Crystal; Space group; Case; Method; Remark; Result; lab value
hexagonal La2O3; P-3m1; -; DFT-PBE; -; "calculated widest DOS gap near the Fermi level E_F 3.878 eV; calculated gap between the highest occupied and lowest unoccupied levels 3.878 eV"; band gap = 6.0 eV
IrK4O4; I4/m; neutral Ir interstitial, 36-atom cell; hybrid DFT (HSE06); doubtful; calculated widest DOS gap near the Fermi level E_F 1.117 eV; -
SiGe2N4; I-42d; Ga substituting for Ge, 1 in 8; DFT-PBEsol; -; "calculated widest DOS gap near the Fermi level E_F 2.445 eV; calculated gap between the highest occupied and lowest unoccupied levels 0.000 eV"; -
Al5GaAs6; Pmm2; Sb substituting for As (site 2 of 4), 1 in 12; DFT-PBE; -; "calculated widest DOS gap near the Fermi level E_F 1.161 eV; calculated gap between the highest occupied and lowest unoccupied levels 1.161 eV"; -